Computed values

Ir5AuZn6 in Immm
functional: r²SCAN
mean Bader charge (Ir): -0.65 e
mean Bader charge (Au): -0.46 e
mean Bader charge (Zn): 0.62 e